First-principles data

## Bi3AsSe2(010) surface in C2/c, 13.8-Å-thick slab
DFT-PBEsol results
D(E) averaged from about 0.2 eV below to about 0.2 eV above E_F: 0.481 states/eV per atom